Simulation summary

GGA-PBEsol gives vanadium substituting for Ti in AlZn2Rh4Ti in P4/mmm (site fraction 1/4) an electronic density of states near the Fermi level (within about 0.4 eV) of 0.271 states/eV per atom.
r²SCAN predicts that Ga substituting for In (site 1 of 2) in Sc4NiIn3 in P4/mmm (1 in 12) has an electronic density of states near the Fermi level (within about 0.4 eV) of 0.524 states/eV per atom, a spin polarisation near the Fermi level of 21.04 % and a highest spin magnetic moment among all atomic sites of 0.415 Bohr magnetons.
r2SCAN+SOC gives Al substituting for Zn in ZnPdLa2 in P21/m (site fraction 1/8) an electronic density of states near the Fermi level (within about 0.4 eV) of 0.913 states/eV per atom.
HSE predicts that a neutral vacancy on the Ge sublattice (4-fold site) in AuPd4Ba2Ge3 in P-4m2 (supercell of 30 atoms) has an electronic density of states near the Fermi level (within about 0.4 eV) of 0.367 states/eV per atom.
rev-vdW-DF2 predicts that Ru substituting for Nb in 1T-NbS2 (site fraction 1/9) has an electronic density of states near the Fermi level (within about 0.4 eV) of 0.407 states/eV per atom.
HSE12 gives Br substituting for Se (4-fold site) in Ti3Se4 in P63/m (site fraction 1/16) an electronic density of states near the Fermi level (within about 0.4 eV) of 0.299 states/eV per atom.
HSE gives Co substituting for Ru in PdRh2Ru in P4/mmm (site fraction 1/8) (remark: doubtful: the cells may be in different spin or electronic states, so their differences needn't come from the stated change) an electronic density of states near the Fermi level (within about 0.4 eV) of 0.772 states/eV per atom.
r²SCAN gives Co substituting for Ni (site 3 of 4) in Ni4PdFe4Mn in P4mm (25% Co-doped) an electronic density of states near the Fermi level (within about 0.4 eV) of 0.654 states/eV per atom, a spin polarisation near the Fermi level of -56.44 %, a total magnetic moment per cell of 19.42 Bohr magnetons and a highest spin magnetic moment among all atomic sites of 3.734 Bohr magnetons.
HSE gives Al3Fe4B2 in P4/mmm an electronic density of states near the Fermi level (within about 0.4 eV) of 0.165 states/eV per atom.
r²SCAN predicts that a neutral vacancy on the Hf sublattice in a sheet of TiHf2Se2Te4 (supercell of 27 atoms) (remark: doubtful: the average over energy may be far from the value at the Fermi level itself, and can even change the other way) has an electronic density of states near the Fermi level (within about 0.4 eV) of 0.247 states/eV per atom.
r²SCAN predicts that Cd substituting for In in Mg2NbIn in P4/mmm (1 in 8) has an electronic density of states near the Fermi level (within about 0.4 eV) of 0.377 states/eV per atom.
r2SCAN+SOC predicts that Br substituting for S in Ti3AgS6 in P-31c (1 in 24) has an electronic density of states near the Fermi level (within about 0.4 eV) of 0.509 states/eV per atom.